DFT results

Task: estimate the DFT (r2SCAN) result for CaMg4Pd (Pmma).
Answer: ΔHf -0.33 eV per atom

Task: estimate the DFT (r2SCAN) result for CsZnSb2 (P21/c).
Answer: ΔHf -0.36 eV per atom

Task: estimate the r²SCAN+rVV10 result for Ti5AlC3H (R3m).
Answer: ΔHf -0.84 eV per atom

Q: What does r²SCAN+rVV10 give for rhombohedral perovskite cesium tribromogermanate?
A: The ΔHf is -1.24 eV per atom.

Q: What does r²SCAN+rVV10 give for YbTh (Pm-3m)?
A: The ΔHf is 0.09 eV per atom.

Experiment gives VO (Fm-3m) a formation enthalpy of -426.8 kJ/mol, or -2.2116 eV/atom (298 K).
Task: estimate the DFT (r2SCAN) result for VO (Pmmn).
Answer: ΔHf -2.23 eV per atom

Q: What does rev-vdW-DF2 give for NbOBr2 (C2)?
A: The ΔHf is -1.64 eV per atom.

Q: What does r²SCAN+rVV10 give for AuThTe5 (Cmcm)?
A: The ΔHf is -0.59 eV per atom.

Task: estimate the r²SCAN+rVV10 result for TlLaCd3Se5 (P3m1).
Answer: ΔHf -1.08 eV per atom

Task: estimate the DFT (r2SCAN) result for Li2MgH4 (Pbam).
Answer: ΔHf -0.36 eV per atom

Q: What does DFT (r2SCAN) give for PaSi (Cmcm)?
A: The ΔHf is -0.46 eV per atom.

Task: estimate the DFT (r2SCAN) result for NbIr4ZnB4 (P1).
Answer: ΔHf -0.30 eV per atom

Task: estimate the rev-vdW-DF2 result for HfZr2I2Br4 (Cm).
Answer: ΔHf -1.14 eV per atom

As measured, CaB2O4 (Pbcn) has a formation enthalpy of -2077 kJ/mol (298 K).
Task: estimate the DFT (r2SCAN) result for calcium metaborate (Pbcn).
Answer: ΔHf -2.91 eV per atom

Measurements on Li2TiO3 (C2/c) find a formation enthalpy of -1670.7 kJ/mol (298.15 K).
Q: What does hybrid DFT (HSE06) give for lithium metatitanate (C2/m)?
A: The ΔHf is -2.75 eV per atom.

Task: estimate the DFT (r2SCAN) result for SnRe2O9 (C2/c).
Answer: ΔHf -1.66 eV per atom